DFT results

HSE06 gives 4BS (tetrabasic lead sulfate) a theoretical band gap E$_{g}$ of 3.44 eV.
r2SCAN+U+rVV10 predicts that monoclinic CrTl$_{3}$Rb$_{3}$Cl$_{8}$ [C2/m, #12] has a m$_{e}$* (DOS) of 3.6 mₑ, a CB effective density of states at room temperature of 1.7e+20 cm⁻³, an energy distance to the next-lowest conduction band with the same spin orientation of 0.90 eV, an E$_{CBM}$(opposite spin) − E$_{CBM}$ of 0.74 eV, an effective mass of holes of 22 mₑ and a hole DOS effective mass of 7.1 mₑ.
r²SCAN predicts that orthorhombic BiAu$_{4}$Sb [Amm2, #38] has an occupation n_5s per Sb atom of 1.8, an occupied Sb 5s band centre relative to E$_{F}$ of -9.44 eV, an occupation n_5p per Sb atom of 3.5 and an occupied Sb 5p band centre relative to E$_{F}$ of -3.99 eV.
r²SCAN gives Zn4O(AsO4)2 [P21/c] a conduction-band effective mass of 0.32 mₑ.
r²SCAN gives Hf2Zn3Ga [Fmmm] an elastic modulus c$_{44}$ of 90.5 GPa, an elastic modulus c$_{55}$ of 98.9 GPa and an elastic modulus c$_{66}$ of 96.7 GPa.
r²SCAN predicts that orthorhombic DyAsS [Pnma, #62] has a solar energy absorption of an opaque layer of 54 %, a T$_{vis}$ of a 10 nm film of 38 %, a bandwidth of hyperbolic dispersion of 0.00 eV and a mean interband ε″ (800–2500 nm) of 21.
r2SCAN+rVV10 predicts that cubic ordered In$_{0.25}$Ga$_{0.75}$Sb [P-43m, #215] has a conduction-band effective mass of 0.03 mₑ.
r2SCAN+rVV10 gives monoclinic ZrCe$_{2}$Rb$_{2}$Se$_{6}$ [C2/m, #12] a main component V$_{zz}$ of the EFG tensor at Rb of -4.16 ×10²¹ V/m², an asymmetry parameter of the electric field gradient at Rb of 0.21, a magnitude of the Rb quadrupole coupling constant of 13.4 MHz, a highest nuclear quadrupole resonance frequency of rubidium of 6.77 MHz, a main component V$_{zz}$ of the EFG tensor at Zr of -0.78 ×10²¹ V/m² and an asymmetry parameter of the electric field gradient at Zr of 0.79.
r²SCAN gives monoclinic Ru$_{2}$AuO$_{3}$F$_{6}$ [Cm, #8] a hole effective mass along the a axis of 1.2 mₑ and a m$_{h}$* along b of 2.2 mₑ.
r²SCAN gives orthorhombic Y$_{7}$LaO$_{12}$ [I2$_{1}$2$_{1}$2$_{1}$, #24] a bulk/shear modulus ratio of 2.34, a longitudinal acoustic velocity of 6.61 km/s, a shear wave velocity of 3.45 km/s, an average sound speed v$_{avg}$ of 3.86 km/s, a Debye characteristic temperature of 462 K and a glass limit of κ$_{lat}$ of 1.2 W m-1 K-1.
r²SCAN predicts that monoclinic Nb$_{2}$FeSe$_{4}$ [C2/m, #12] has an occupation n_3d per Fe atom of 6.5, an occupied Fe 3d band centre relative to E$_{F}$ of -3.05 eV, an occupation n_4d per Nb atom of 4.2, an occupied Nb 4d band centre relative to E$_{F}$ of -2.69 eV, an occupation n_4p per Se atom of 4.5 and an occupied Se 4p band centre relative to E$_{F}$ of -3.76 eV.
r²SCAN predicts that monoclinic LaSr$_{2}$SbO$_{6}$ [P2$_{1}$/c, #14] has a m$_{e}$* (DOS) of 0.72 mₑ, a CB effective density of states at room temperature of 1.5e+19 cm⁻³, a gap to the next-higher conduction band of 0.10 eV, an effective mass of holes of 4.5 mₑ, a hole DOS effective mass of 6.0 mₑ and a N$_{v}$ at room temperature of 3.7e+20 cm⁻³.